DFT results

formula, space group, functional, remark, result
F-43m CdS(110) on R-3m KErTe2(10-11), -, r2SCAN+rVV10, -, work of interfacial separation 0.397 J/m²; closest atomic contact across the interface 2.75 Å; interfacial dipole 0.971 eV
MoO₃(100) (Pnma) on top of MgCl₂(0001) (P3̄m1), -, r2SCAN+rVV10 with HSE06 band edges, -, barrier height for holes going from MoO₃ to MgCl₂ -0.685 eV; barrier height for electrons going from MgCl₂ to MoO₃ -4.48 eV
2L-Mg₂Al₂Se₅, -, r2SCAN+rVV10, -, normal stiffness 36.8 GPa/nm; shear stiffness Ks 9.60 GPa/nm; vertical distance between the layers' facing surface atoms 3.35 Å
CaSnO₃/PbTiO₃ heterojunction on PrScO₃(001), -, a dielectric-dependent hybrid with spin–orbit coupling, -, barrier height for holes going from CaSnO₃ to PbTiO₃ -1.87 eV; computed bandgap of CaSnO₃ 4.61 eV; computed bandgap of PbTiO₃ 2.30 eV
"W(111) (Im3̄m)/ZrRu(111) (Pm3̄m) interface, fit 3", -, r2SCAN+rVV10, -, work of interfacial separation 6.56 J/m²; closest atomic contact across the interface 2.67 Å; Φ(W) − Φ(ZrRu) 0.0896 eV
P63/mmc Ti(0001) on P63/m Si3N4(10-10), -, r2SCAN+rVV10, this method failed a lab check: work of separation, work of interfacial separation 4.41 J/m²
NaSc₂₆Bi₁₃, I4/mmm, r2SCAN+rVV10, -, mass density 6.68 g cm⁻³; cohesive energy 4.22 eV per atom; density of states at the Fermi level 0.65 per eV per atom
"P-6m2 NbN(10-11) on P42/mnm TiO2(110), fit 4", -, r2SCAN+rVV10, this method failed a lab check: work of separation, work of interfacial separation 2.37 J/m²
Ta₂Si(101) (I4/mcm)/Mg₂Ge(111) (Fm3̄m) interface, -, r2SCAN+rVV10, this method failed a lab check: work of separation, work of interfacial separation 2.06 J/m²
Ta₆CN₂, P3̄1c, r2SCAN+rVV10, -, formation enthalpy -0.97 eV per atom
Ta₂O₅(111) (B-type pentoxide structure)–Cu₃Au(111) interface, -, r2SCAN+rVV10, this method failed a lab check: a work of adhesion's change between two substrates, work of separation (WoS) 0.830 J/m²; adhesion energy Wad (capped at twice the metal's surface energy) 0.832 J/m²; contact angle 119 degrees
"ThN(100) (Fm3̄m)/SrO(100) (Fm3̄m) interface, fit 2", -, r2SCAN+rVV10, this method failed a lab check: work of separation, work of interfacial separation 0.629 J/m²